Q: What does r2SCAN+rVV10//rev-vdW-DF2 give for Rh(EtCp)(cod) adsorbed on Rh(211) precovered with 7.9 NH per nm² (1.78 nm² cell, cod: 1,5-cyclooctadiene) (remark: the same calculation in rev-vdW-DF2 missed its lab check on clean surfaces; the slab's lower magnetic state isn't used)?
A: The binding energy to the surface (negative if bound) is -1.25 eV.

Task: estimate the RPBE on r2SCAN geometries result for calcium on the hafnium site (Ca_{Hf}) in HfC in Fm-3m (remark: not checked against measurements).
Answer: dissolution energy of Ca with elemental bulk Ca and Hf as reference states 4.43 eV

Q: What does r2SCAN+rVV10 give for one NH3 molecule on free-standing monolayer 1H-MoS2 with a hole of one ring (three Mo and three S columns) (chemisorbed) (remark: one such state, which may not be the lowest)?
A: The COM distance from the sheet midplane is 0.55 angstrom, the lateral COM distance from the defect centre is 1.47 angstrom, the angle between the line from the molecule's N to the mean of its H and the normal that points away from the sheet is 80 degrees, the molecular Bader charge is 0.09 e, the minimum N(molecule)–Mo(membrane) separation is 2.20 angstrom and the longest N–H bond in the molecule is 1.028 angstrom.

Task: estimate the optB88-vdW//rev-vdW-DF2 result for the reaction AlH3(N(CH3)3)* → AlH2(N(CH3)3)* + H* on Mo(110) precovered with 2.3 (Cp) per nm² (1.75 nm² cell) (remark: the same calculation in rev-vdW-DF2 missed its lab check on clean surfaces' barriers).
Answer: ETS − E(gas-phase reactant) -3.04 eV

Task: estimate the HSE06-D3(BJ)//r2SCAN+rVV10 result for the reaction O-Zr(C5H5)(NMe2)2* + H2O → O-Zr(C5H5)(NMe2)(OH)* + HNMe2 (co-reactant's ligand exchange; following O-H* + ZrCp(NMe2)3 → O-Zr(C5H5)(NMe2)2* + HNMe2; the grafted Zr is bonded to one O and one OH of the surface) on hydroxylated hexagonal La2O3(0001) with a surface OH concentration of 10.0 × 10¹⁴ cm⁻² (1.20 nm² cell) (remark: not checked against measurements).
Answer: adsorption energy before reaction (negative if bound) -0.86 eV, ΔE_rxn from the separated reactants to the separated products -0.84 eV, reaction energy ΔE, separated reactants → adsorbed products (before desorption) -0.95 eV and desorption energy of the volatile product 0.11 eV

Task: estimate the PBE0-D3(BJ) on r2SCAN+rVV10 geometries result for the reaction Si-N + H2S → Si-SH + H-N of one molecule with one Si-N bond in amorphous SiOCN containing 11 atomic percent hydrogen (modeled as Si40O40N18C10H14) (at one 1.74 Å bond picked as typical, with the attacked Si bonded to 3 O and 1 N, and the leaving N to 1 H and 2 Si at angles of 107° and 139° to the bond) (remark: the glass is a bond-switching model; the attacked bond doesn't fully break).
Answer: calculated gamma-point energy gap of the simulation cell at the TS geometry 6.08 eV and calculated Γ-point band gap of the product supercell 5.61 eV

Task: estimate the LAK on r2SCAN geometries result for a Zn atom (bonded to 4 O; 3.85 Å from the defect) at an O vacancy holding two H (charge 0; as two H on metals; the missing O was bonded to 2 Ga and 1 Zn; nearest metals Zn at 1.7 Å, Ga at 2.3 Å, Ga at 2.3 Å, Zn at 3.4 Å and Ga at 3.4 Å) in gallium zinc oxide (amorphous, 1 Ga per 2 Zn) (remark: such values missed their lab check; a learned potential made the glass).
Answer: ⁶⁷Zn NMR quadrupolar coupling parameter C_Q 29.3 MHz

Q: What does HSE06 on r2SCAN geometries give for an O atom (bonded to 2 Ga and 1 Zn; 1.76 Å from the defect) at interstitial H (charge -1; as a hydroxyl; nearest metals Zn at 2.4 Å, Ga at 2.4 Å, Zn at 2.5 Å, Zn at 2.6 Å and Ga at 2.6 Å) in amorphous 1:3:6 indium-gallium-zinc oxide (remark: such values missed their lab check; a learned potential made the glass; metals trap two of the electrons, and in HSE06 such forms are almost never as stable as charge +1; includes a lasting rearrangement of the glass)?
A: The ¹⁷O quadrupolar coupling constant C_Q is 5.08 MHz.

Task: estimate the r2SCAN+rVV10 result for a single Si adatom on Nb(110).
Answer: nearest Nb neighbor distance at the minimum-energy binding site 2.47 angstrom, vertical distance above the outermost atom of the clean surface, at the minimum-energy site 1.60 angstrom, q_Bader at the most stable adsorption site -0.78 e and adatom local spin magnetic moment, magnitude, by Hirshfeld analysis at the energetically most favourable site 0.00 Bohr magnetons

Task: estimate the optB88-vdW on rev-vdW-DF2 geometries result for an ordered monolayer of the amine C18H39N (R-NH2 → RNH2*, R = octadecyl) on bare tetragonal W2N(001), of the β-Mo2N type (3.64 molecules per nm², 2 per cell) (remark: this kind of calculation missed its lab check; such changes were mostly too negative; noisy by about 0.05 eV).
Answer: work function change upon coating -2.17 eV

Task: estimate the HSE06 (relaxed in HSE06) result for H_O (one H on an O site) in amorphous Al-Sn-Zn oxide with Al:Sn:Zn = 1:2:4 (mean over sites) (remark: a learned potential made the glass; not checked against measurements).
Answer: ΔE_fill per H from H2 gas, empty vacancy q = 0, filled vacancy q = +1, EF at CBM (negative = energetically favourable) -0.20 eV and ΔE_fill per H from H2 gas, empty vacancy q = +2, filled vacancy q = +1, EF at CBM (negative = energetically favourable) -0.66 eV

Q: What does ωB97X-D3(BJ) give for the WHCl5 + H2 → WH2Cl4 + HCl protolysis transition state in the gas phase (singlet path)?
A: The unsigned imaginary frequency νi is 819 cm-1, the internuclear distance R(W–H) of the additional bond between the two reactant fragments is 2.09 angstrom, the Mayer bond order (MBO) of the additional W–H bond linking the reactants is 0.14 and the Hirshfeld fragment charge (first reactant) is -0.06 e.

Task: estimate the r2SCAN-D4//ωB97X-D3(BJ) result for the product complex of the gas-phase abstraction RhF6 + GeH3 → RhF5 + GeH3F (triplet) (remark: not checked against measurements).
Answer: relative enthalpy at 298 K (vs. separated reactants) -377.6 kJ/mol

Q: What does DFT-LDA give for the orthorhombic antipolar polymorph of Hf0.5Zr0.5O2 with Pbca symmetry (clamped to the polar phase's (011) plane at +2% biaxial strain, in its own lowest orientation, one quasi-random Hf16Zr16O64 cell) (remark: not checked against measurements)?
A: The film energy relative to the polar orthorhombic phase (Pca2_1) film is -7.9 meV per formula unit.

Q: What does r²SCAN give for α-Ga2O3 (R-3c) containing 1.3×10²¹ cm⁻³ substitutional Ti on Ga sites (3.12% site fraction) (periodic array of neutral dopants, at the undoped r2SCAN lattice, site symmetry 1, no spin-orbit coupling) (remark: not checked against measurements; another form is close in energy, and other methods may prefer it; dopant states pin the Fermi level, so the carrier count is an estimate)?
A: The net magnetic moment per dopant is 0.93 Bohr magnetons, the Ti magnetic moment is 0.81 Bohr magnetons and the magnetic moment on the ligands of Ti is -0.01 Bohr magnetons.

Task: estimate the r2SCAN + Landauer transport result for Mg-doped Σ7 (111) twist grain boundary in fcc Cu (substituting for Cu, 2.58 solute atoms per nm²) (remark: this method missed its lab check on pure metals' clean boundaries; the solute changed the boundary's structure; may not be converged).
Answer: change in specific resistance relative to the clean grain boundary 0.008 fΩ m², resistance-area product 0.112 fΩ m², average electron reflection coefficient 11.1 % and conductance per area from the Landauer formula 0.9919 ×10¹⁵ S/m²